Computed values

Formula; Symmetry; Case; Functional; Remark; Mean ε_trans [%]
Ti-Ta-Co-Cu compound TiTaCo₈Cu₂; No. 160; -1% uniaxial strain parallel to [0001]; DFT-PBEsol; -; 0.304
In2CrO6; P-31m; -1.5% uniaxial strain along [0001]; DFT-PBEsol; -; 0.435
CdZn3S4; P3m1; +1.2% uniaxial strain along [1-100]; DFT-PBEsol; -; -0.365
NbSiC₂; No. 156; +1.2% uniaxial strain parallel to [0001]; DFT-r2SCAN; -; -0.265
tantalum molybdenum nitride (TaMo₂N₃); No. 187; -1% uniaxial strain parallel to [0001]; DFT-PBEsol; -; 0.268
ordered In₀.₅Ga₀.₅P₀.₇₅As₀.₂₅; No. 160; +1% uniaxial strain parallel to [0001]; DFT-r2SCAN; -; -0.212
ordered AlIn₀.₅Ga₀.₅O₃; No. 146; +0.8% uniaxial strain parallel to [112̄0]; DFT-PBEsol; -; -0.227
Nb-Mo-Co compound NbMoCo₆; No. 187; -0.75% uniaxial strain parallel to [0001]; DFT-PBE; -; 0.182
L21 AuCuZn₂; -; +1% uniaxial strain parallel to [111]; DFT-PBE; doubtful; -0.388
In₂NP; No. 156; +1.6% uniaxial strain parallel to [11̄00]; DFT-PBEsol; -; -0.519
titanium molybdenum carbide (TiMoC); No. 156; +0.5% uniaxial strain parallel to [0001]; DFT-PBEsol; -; -0.103
Ba2CuO2Te; P4/mmm; +1% uniaxial strain along [001]; DFT-PBE; -; -0.148
ordered Cd₀.₅Hg₀.₅S; No. 115; -1% uniaxial strain parallel to [110]; DFT-PBEsol; -; 0.431
Hf2ZrS6; P-3m1; +1.5% uniaxial strain along [1-100]; PBE+D3(BJ); -; -0.253
Au-Bi compound Au₅Bi; No. 155; +0.8% uniaxial strain parallel to [11̄00]; DFT-PBE; -; -0.421
scandium titanium carbide (ScTiC₂); No. 166; +1% uniaxial strain parallel to [0001]; DFT-PBEsol; -; -0.290